Computed values

Q: What does r2SCAN meta-GGA give for cubic perovskite BaFeO3?
A: The DOS within ~0.2 eV of EF is 0.120 states/eV per atom, the spin polarization near EF is 80.97 % and the largest on-site spin moment is 3.404 μB.